Pd₅Pt₄Al₄ [I4/m] by r²SCAN => unscreened plasma energy of free electrons 4.59 eV, least unscreened plasma energy over polarisations 4.45 eV, lowest plasmon 17.91 eV, plasmonic quality −ε1/ε2 at 633 nm 0.38, sunlight absorbed by an opaque piece 36 %, daylight through a 10 nm film 27 %
VCoPt₂ [P4/mmm] by r²SCAN => unscreened plasma energy of free electrons 4.60 eV, least unscreened plasma energy over polarisations 4.32 eV, lowest plasmon 22.26 eV, plasmonic quality −ε1/ε2 at 633 nm 0.04, sunlight absorbed by an opaque piece 37 %, daylight through a 10 nm film 10 %
RbLi₄Ag₃F₁₂ [Im-3] by r²SCAN => unscreened plasma energy of free electrons 0.14 eV, lowest plasmon 4.31 eV, interband onset 3.06 eV, width of clear window above plasmon 0.00 eV, sunlight absorbed by an opaque piece 89 %, daylight through a 10 nm film 94 %
MgPd₄Al₃ [P4/mmm] by r²SCAN => unscreened plasma energy of free electrons 7.84 eV, least unscreened plasma energy over polarisations 7.71 eV, lowest plasmon 17.42 eV, plasmonic quality −ε1/ε2 at 633 nm 4.1, sunlight absorbed by an opaque piece 24 %, daylight through a 10 nm film 68 %
Mg₂Pd₃Pt [Cmmm] by r²SCAN => unscreened plasma energy of free electrons 5.15 eV, least unscreened plasma energy over polarisations 4.32 eV, plasmonic quality −ε1/ε2 at 633 nm 0.32, sunlight absorbed by an opaque piece 35 %, daylight through a 10 nm film 24 %, width of hyperbolic range 0.00 eV
NbMnNiIr [Pmmm] by r²SCAN => unscreened plasma energy of free electrons 4.65 eV, least unscreened plasma energy over polarisations 4.04 eV, lowest plasmon 15.09 eV, sunlight absorbed by an opaque piece 39 %, daylight through a 10 nm film 10 %, width of hyperbolic range 0.00 eV
CaLaIr2Ga [Imm2] by r²SCAN => unscreened plasma energy of free electrons 3.67 eV, least unscreened plasma energy over polarisations 2.47 eV, lowest plasmon 12.27 eV, sunlight absorbed by an opaque piece 47 %, daylight through a 10 nm film 33 %, width of hyperbolic range 0.00 eV
CuZr₂Se₄ [Fd-3m] by r²SCAN => unscreened plasma energy of free electrons 2.95 eV, lowest plasmon 18.24 eV, sunlight absorbed by an opaque piece 65 %, daylight through a 10 nm film 41 %, mean interband ε2 from 800 to 2500 nm 3.4
CaPt2In2 [P21/m] by r²SCAN => unscreened plasma energy of free electrons 4.57 eV, least unscreened plasma energy over polarisations 3.01 eV, lowest plasmon 11.03 eV, plasmonic quality −ε1/ε2 at 633 nm 0.49, sunlight absorbed by an opaque piece 36 %, daylight through a 10 nm film 30 %
SrPt4ZnSb [R-3] by r²SCAN => unscreened plasma energy of free electrons 2.22 eV, least unscreened plasma energy over polarisations 1.92 eV, lowest plasmon 13.11 eV, sunlight absorbed by an opaque piece 41 %, daylight through a 10 nm film 18 %, width of hyperbolic range 0.00 eV
EuHgSn [P6₃mc] by r²SCAN => unscreened plasma energy of free electrons 1.61 eV, least unscreened plasma energy over polarisations 1.15 eV, lowest plasmon 11.29 eV, sunlight absorbed by an opaque piece 44 %, daylight through a 10 nm film 12 %, width of hyperbolic range 0.00 eV
Sr₂Al₃Sn [R-3m] by r²SCAN => unscreened plasma energy of free electrons 4.65 eV, least unscreened plasma energy over polarisations 4.59 eV, lowest plasmon 12.50 eV, plasmonic quality −ε1/ε2 at 633 nm 0.55, sunlight absorbed by an opaque piece 36 %, daylight through a 10 nm film 27 %
AgTi₂S₄ [Fd-3m] by r²SCAN => unscreened plasma energy of free electrons 1.82 eV, lowest plasmon 18.88 eV, sunlight absorbed by an opaque piece 67 %, daylight through a 10 nm film 44 %, mean interband ε2 from 800 to 2500 nm 7.7
CrCuAu₆ [P4/mmm] by r²SCAN => unscreened plasma energy of free electrons 5.79 eV, least unscreened plasma energy over polarisations 5.58 eV, plasmonic quality −ε1/ε2 at 633 nm 1.1, sunlight absorbed by an opaque piece 28 %, daylight through a 10 nm film 37 %, width of hyperbolic range 0.00 eV
cubic CoSe2 [Pa-3] by r²SCAN => unscreened plasma energy of free electrons 2.57 eV, sunlight absorbed by an opaque piece 57 %, daylight through a 10 nm film 28 %, mean interband ε2 from 800 to 2500 nm 15
Ti₈Al₄C₃O [P-3m1] by r²SCAN => unscreened plasma energy of free electrons 3.28 eV, least unscreened plasma energy over polarisations 1.03 eV, lowest plasmon 16.60 eV, sunlight absorbed by an opaque piece 48 %, daylight through a 10 nm film 27 %, width of hyperbolic range 0.00 eV
Nb₃CuC [Cmcm] by r²SCAN => unscreened plasma energy of free electrons 3.17 eV, least unscreened plasma energy over polarisations 2.27 eV, lowest plasmon 19.79 eV, sunlight absorbed by an opaque piece 43 %, daylight through a 10 nm film 21 %, width of hyperbolic range 0.00 eV
Mg₄Rh₃Ag [I4/mmm] by r²SCAN => unscreened plasma energy of free electrons 5.37 eV, least unscreened plasma energy over polarisations 4.97 eV, lowest plasmon 13.92 eV, plasmonic quality −ε1/ε2 at 633 nm 0.54, sunlight absorbed by an opaque piece 36 %, daylight through a 10 nm film 31 %
NiTi6N3 [P21/m] by r²SCAN => unscreened plasma energy of free electrons 2.28 eV, least unscreened plasma energy over polarisations 1.56 eV, lowest plasmon 14.74 eV, sunlight absorbed by an opaque piece 44 %, daylight through a 10 nm film 25 %, width of hyperbolic range 0.00 eV
Mn2TiSi [P4/mmm] by r²SCAN => unscreened plasma energy of free electrons 4.14 eV, least unscreened plasma energy over polarisations 3.30 eV, lowest plasmon 19.41 eV, sunlight absorbed by an opaque piece 45 %, daylight through a 10 nm film 20 %, width of hyperbolic range 0.00 eV
Pt₉Cu₂In [P4/mmm] by r²SCAN => unscreened plasma energy of free electrons 4.83 eV, least unscreened plasma energy over polarisations 4.36 eV, plasmonic quality −ε1/ε2 at 633 nm 0.69, sunlight absorbed by an opaque piece 27 %, daylight through a 10 nm film 20 %, width of hyperbolic range 0.00 eV
Ca₂MgRh₄As₃ [P-4m2] by r²SCAN => unscreened plasma energy of free electrons 3.33 eV, lowest plasmon 15.69 eV, plasmonic quality −ε1/ε2 at 633 nm 0.13, sunlight absorbed by an opaque piece 43 %, daylight through a 10 nm film 29 %, width of hyperbolic range 0.00 eV
Mn₂Ru [Fd-3m] by r²SCAN => unscreened plasma energy of free electrons 1.95 eV, lowest plasmon 9.61 eV, sunlight absorbed by an opaque piece 39 %, daylight through a 10 nm film 14 %, mean interband ε2 from 800 to 2500 nm 51
Sc₂MnCuC [P4/mmm] by r²SCAN => unscreened plasma energy of free electrons 2.83 eV, lowest plasmon 14.26 eV, sunlight absorbed by an opaque piece 51 %, daylight through a 10 nm film 36 %, width of hyperbolic range 0.00 eV, mean interband ε2 from 800 to 2500 nm 24